Computed values

| crystal | symmetry | method | result |
|---|---|---|---|
| UICl2 | Cmcm, orthorhombic | r2SCAN+rVV10 shifted to the HSE06 gap | calculated absorption threshold measured from the band-gap energy 0.17 eV; photon energy at which the direct absorption coefficient reaches 10 μm⁻¹ 2.72 eV; direct absorption coefficient at 589 nm 0.00 per μm; η_max of an ideal 0.5 μm thick solar cell (direct transitions only) 13.7 % |
| MnCsPO3F3 | P21, monoclinic | r2SCAN+U | average electron effective mass 29.00 m0 |
| Pt2Zr2Hf3 | C2/m, monoclinic | r2SCAN | Hf–Pt nearest-neighbor distance 2.68 Å; Zr–Pt nearest-neighbor distance 2.86 Å |
| NaMg2(SO3)2(OH)·H2O | P-1, triclinic | r2SCAN+rVV10 | energy above the ground-state hull 50 meV per atom; cohesive energy (E_coh) 4.39 eV per atom; ρ 2.56 g/cm³ |
| LiSrMgAu2 | I-4m2 | r2SCAN | Vzz(Li) 0.01 ×10²¹ V/m²; Vzz(Sr) 3.19 ×10²¹ V/m²; Sr-site field-gradient asymmetry parameter 0.00; Sr quadrupolar coupling magnitude 23.5 MHz; maximum strontium nuclear quadrupole resonance (NQR) frequency 3.92 MHz; Vzz(Mg) -0.19 ×10²¹ V/m² |
| In3GaSn | P21/m | r2SCAN | interband imaginary permittivity ε″ at 0.5 eV 164; interband imaginary permittivity ε″ at 0.75 eV 142; interband imaginary permittivity ε″ at 1 eV 97; interband imaginary permittivity ε″ at 1.25 eV 65; interband imaginary permittivity ε″ at 1.5 eV 49; interband imaginary permittivity ε″ at 2 eV 23 |
| BaMnF5 | P212121 | r2SCAN+U | Bader volume averaged over Ba sites 23.2 Å3; Bader volume averaged over Mn sites 7.5 Å3; Bader volume averaged over F sites 13.8 Å3 |
| IrNiLa | C2/m, monoclinic | r2SCAN | La 5d electron count per atom (filled states) 2.3; normalized first moment of the occupied La 5d projected density of states about EF -2.73 eV; La 4f electron count per atom (filled states) 0.2; normalized first moment of the occupied La 4f projected density of states about EF -1.89 eV; Ni 3d electron count per atom (filled states) 8.8; normalized first moment of the occupied Ni 3d projected density of states about EF -1.85 eV |
| PuPbLiCl6 | P-31c, trigonal | r2SCAN+U | unsigned on-site spin magnetic moment (Pu, w/ SOC) 4.56 μ_B; total spin mag. moment incl. SO coupling 4.85 μB per formula unit |
| ZnSrSi | P63/mmc, hexagonal | r2SCAN | Zn–Si nearest-neighbor distance 2.45 Å; Sr–Si nearest-neighbor distance 3.35 Å; Sr–Zn nearest-neighbor distance 3.36 Å |
| CuZr4O2 | Cmcm, orthorhombic | r2SCAN | shear modulus G 81.6 GPa; E-modulus 211 GPa; Poisson's coefficient ν 0.30; ρ 7.21 g/cm³; B 172 GPa; A^U 0.30 |
| VSr5N5 | Pbcm, orthorhombic | r2SCAN + SOC | spin splitting of the valence band 0.00 meV; valence-band spin-splitting coefficient α 0.00 eV Å; SOC-induced conduction-band spin splitting 0.00 meV; conduction-band spin-splitting coefficient α 0.00 eV Å |
| FeGeMoO6 | P42nm | r2SCAN+U | Mo 4d electron count per atom (filled states) 3.5; occupied Mo 4d band centre relative to the VBM -3.90 eV; O 2p electron count per atom (filled states) 5.0; occupied O 2p band centre relative to the VBM -3.18 eV |
| Na3AlP2O8 | C2/m, monoclinic | r2SCAN | band gap pressure coefficient 71.5 meV/GPa; calculated slope of Eg versus the natural logarithm of volume -6.65 eV; calculated slope of the minimum direct gap vs. ln(V/V0) -6.88 eV; B 93.1 GPa |
| La4GaCBi | Cmcm, orthorhombic | r2SCAN | g(EF) 0.27 per eV per atom |
| GdCBr | C2/m, monoclinic | r2SCAN+rVV10 | calculated E_gap 0.00 eV |